Computed values

crystal  case  functional  remark  harmonic frequency ω [cm⁻¹]  harmonic vibrational frequency upon H-to-D isotopic substitution [cm⁻¹]
α-cristobalite SiO2(101) with 4.9 single silanols per nm²  band of the bend of OH bonded to Hf and Si (one mode per cell) at the reacting site before the step O-HfBr3* + H → O-HfBr2* + HBr (earlier: HfBr4 binds at O-H and loses Br as HBr), 1.6 nm² cell  r2SCAN+rVV10  such values missed their lab check in r2SCAN+rVV10  1150  873